orthorhombic BaZn2Al4 in Cmmm; r2SCAN; Zn–Al nearest-neighbor distance: 2.64 Å; Ba–Zn nearest-neighbor distance: 3.37 Å
orthorhombic Hf2Ti3Zn3 in Pmmm; r2SCAN; average Bader volume per Hf atom: 18.2 Å3; average Bader volume per Ti atom: 14.0 Å3; average Bader volume per Zn atom: 19.6 Å3
monoclinic SnIrTe4 in C2/m; r²SCAN+rVV10; partial DOS of Sn 5s states at E_F per eV and Sn atom: 0.024; partial DOS of Sn 5p states at E_F per eV and Sn atom: 0.11; partial DOS of Ir 5d states at E_F per eV and Ir atom: 0.29; partial DOS of Te 5s states at E_F per eV and Te atom: 0.013; partial DOS of Te 5p states at E_F per eV and Te atom: 0.49
orthorhombic La3Cu4Ge4 in Immm; r2SCAN (remark: metallic, and in good metals electrons carry most of the heat); Pugh ratio (K/G): 1.70; longitudinal sound velocity: 4.75 km s⁻¹; v_t: 2.73 km s⁻¹; average elastic wave velocity v_m: 3.03 km s⁻¹; Debye temperature (Θ_D): 331 K; minimum lattice thermal conductivity: 0.77 W/m·K
Cs2Al2O(OH)6 in Aea2; r2SCAN; hole eff. mass (b direction): 16 m₀; hole effective mass along [001]: 19 m₀; hole mass along the a-axis: 46 m₀
Cs3PuO4(OH)2·H2O in P21/c; r2SCAN; elastic constant C46: 0.5 GPa
tetragonal MgRh2Ge2 in I4/mmm; r2SCAN; plasma frequency: 4.74 eV; root-mean-square Fermi velocity: 6.57 ×10⁵ m/s; figure of merit ρ_0λ: 14.8 ×10⁻¹⁶ Ω m²; minimum plasma frequency: 4.26 eV; plasma frequency along the direction where it is highest: 5.58 eV; ρλ product along the best axis: 11.1 ×10⁻¹⁶ Ω m²
RbDyS2 in R-3m; r²SCAN+rVV10; energy separation ΔE to the next valence band: 0.00 eV
tetragonal NaCe5Te8 in I-4; HSE06; calculated smallest direct gap: 1.70 eV
L21 PrAu2In; r2SCAN; plasma frequency: 5.76 eV; root-mean-square Fermi velocity: 8.79 ×10⁵ m/s; figure of merit ρ_0λ: 13.6 ×10⁻¹⁶ Ω m²
monoclinic Rb2FePu3O12 in C2/m; r2SCAN; average volume per atom: 17 A^3/atom
Ta4Nb3Au in Pmmm; r2SCAN; ε_2^inter(3 eV): 15; ε_2^inter(5 eV): 16